First-principles data

RhAuSn2 [P-3m1] was studied in DFT (r2SCAN), where its density of states at the Fermi energy including spin-orbit interaction equals 0.40 per eV per atom.

antiperovskite Fe3PtN was studied in DFT (r2SCAN), where its density of states at the Fermi energy including spin-orbit interaction equals 0.65 per eV per atom and its atomisation energy per atom including spin-orbit effects equals 4.96 eV/atom.

Within DFT (r2SCAN), Eu2Re2O7 [Ima2] is found to have a density of states at the Fermi energy including spin-orbit interaction of 0.79 per eV per atom.

Within DFT (r2SCAN), CaMg3Sn2 [C2/m] is found to have a density of states at the Fermi energy including spin-orbit interaction of 0.34 per eV per atom.

Gd2Ir3Al9 [Cmcm] was studied in DFT (r2SCAN), where its density of states at the Fermi energy including spin-orbit interaction equals 0.32 per eV per atom.

Within DFT (r2SCAN), Li2PdAuCd4 [P4/mmm] is found to have a density of states at the Fermi energy including spin-orbit interaction of 0.28 per eV per atom.

Within r²SCAN+rVV10, Ag3BiBr2Cl6 [C2/m] is found to have a density of states at the Fermi energy including spin-orbit interaction of 0.33 per eV per atom.

Within DFT (r2SCAN), RaHg5 [P6/mmm] is found to have a density of states at the Fermi energy including spin-orbit interaction of 0.38 per eV per atom.